First-principles data

Task: estimate the rev-vdW-DF2 result for the band of the bend of OH bonded to Hf (the lower in wavenumber of 2 such; one mode per cell) at the reacting site after the step O-Hf(C5H5)(OH)2* + H2O → O-Hf(OH)3* + CpH (earlier: HfCp(NMe2)3 binds at O-H and loses NMe2 as HNMe2, then H2O replaces the grafted group's NMe2 with OH, releasing HNMe2 (twice)) on Q³ α-cristobalite SiO2(101) surface (4.9 SiOH nm⁻²) (cell area 1.6 nm²) (remark: such values missed their lab check in r2SCAN+rVV10; the product may have lower forms).
Answer: harmonic normal-mode frequency 535 cm⁻¹